DFT results

Task: estimate the r2SCAN on HSE06 geometries result for Ge on Al's site next to interstitial H in wurtzite AlN (space group P63mc) (charge +1, spin 1/2, about Cs symmetry, nucleus: N with 4 Al at 1.87 to 1.90 Å, 2.32 Å from the atom with the most spin) (remark: this charge is never the stable one; in a test radical the isotropic part was over 25% off the all-electron value).
Answer: isotropic ¹⁴N hyperfine coupling a 10.1 MHz and axial ¹⁴N hyperfine coupling b (A∥ = a + 2b) 3.26 MHz